Computed values

## alpha-quartz O2Si, B interstitial (B_i), charge +3, C2 symmetry, local vibrational mode: the 2nd highest of 4, in a phonon gap
r2SCAN results
remark: its lab check passed, but had no case like this
harmonic vibrational frequency shift on substituting ¹⁰B for the defect's ¹¹B: 8.4 cm-1

## monoclinic HfO2 [P2_1/c], C–Lu defect pair (C_O–Lu_Hf), charge +3, at a 3-fold site of O, C1 symmetry, local vibrational mode: the 3rd highest of 3, mostly of atoms other than the defect's C
r2SCAN results
remark: its lab check passed, but had no case like this; the structure may be metastable in r2SCAN; may lie within the host's longitudinal optical band
harmonic isotopic shift Δν relative to ¹²C on ¹³C labeling of the defect's C atom: -3.4 cm-1

## diamond cubic Si [Fd-3m], Sb–C defect pair (Sb_Si–C_i), charge -1, Cs symmetry, local vibrational mode: the 2nd highest of 3
r2SCAN results
harmonic isotopic shift Δν relative to ¹²C on ¹³C labeling of the defect's C atom: -25.4 cm-1
²⁸Si→³⁰Si isotope shift of the harmonic frequency for one Si atom 1.79 Å from the defect's C: -4.5 cm-1

## 4H-CSi, P–C defect pair (P_Si–C_i), 4H polytype, charge +1, Cs symmetry, local vibrational mode: the 2nd highest of 4, mainly a stretch of C-P
r2SCAN results
remark: the ground state's spin is unsure
harmonic frequency shift on substituting ¹³C for ¹²C at a neighbouring site 1.36 Å from the defect C atom: -30.4 cm-1